Q: What does GGA-PBEsol give for MnSnNP in P3m1?
A: The net magnetization is 0.49 μ_B/atom.

Task: estimate the GGA-PBEsol result for LiCrS2 in C2/m (biaxial ε_∥ = -0.8%, (001) plane).
Answer: net magnetization 0.00 μ_B/atom

Task: estimate the GGA-PBE result for Co4Al3Si in R3.
Answer: net magnetization 0.20 μ_B/atom

Q: What does PBE+U give for LiFe3Co2O8 in R3m?
A: The net magnetization is 0.79 μ_B/atom.

Q: What does RPBE give for ZnCo2Ge in Fm-3m?
A: The net magnetization is 0.11 μ_B/atom.

Task: estimate the GGA-PBE result for BiVN2F2 in Cmmm (+4.5% [001]/[100] shear strain).
Answer: net magnetization 0.19 μ_B/atom

Task: estimate the r²SCAN result for Mn2Ag5O6 in P-31m.
Answer: net magnetization 0.54 μ_B/atom

Task: estimate the PBE+U result for CrOsO5 in C2/c.
Answer: net magnetization 0.00 μ_B/atom

Task: estimate the HSE result for V2Te3 in R-3 (fixed Cr2Te3 cell).
Answer: net magnetization 0.85 μ_B/atom

Q: What does GGA-PBE give for FeBi in Cmcm (remark: not the ground state)?
A: The net magnetization is 0.00 μ_B/atom.

Task: estimate the GGA-PBE result for barium iron tantalate (Ba2FeTaO6) in P4/mmm ((100)-layered antiferromagnetic order).
Answer: net magnetization 0.00 μ_B/atom

Task: estimate the WC result for tau-AlMn in P4/mmm.
Answer: net magnetization 1.16 μ_B/atom